First-principles data

* CoNiGeSi (010) surface in #31, 16.0 Å film: PBE surface formation energy 2.05 J/m2
* Ge6SiC (11-20) surface in #156, 7.7 Å film: PBE surface formation energy 0.66 J/m2
* β-nickel monoaluminide (110) surface, 8.1 Å film: PBEsol surface formation energy 1.80 J/m2
* zinc silicon nitride (ZnSiN2) in #156, (11-20) surface, 7.7 Å film: SevenNet-l3i5 (machine-learned potential) surface formation energy 1.01 J/m2
* InGaNAs (11-20) surface in #156, 5.7 Å film: PET-OMAD-S (machine-learned potential) surface formation energy 0.67 J/m2
* hcp titanium (10-10) surface, 5.1 Å film: EAM (force field) surface formation energy 1.36 J/m2; vs experimental value: Ti (P63/mmc): mean surface energy = 1.7 J/m²
* AuScO2 (10-10) surface in #194, 5.6 Å film: MACE-MPA-0 (machine-learned potential) surface formation energy 0.76 J/m2
* CoPtSi2 (001) surface in #4, 14.4 Å film: PBE surface formation energy 0.93 J/m2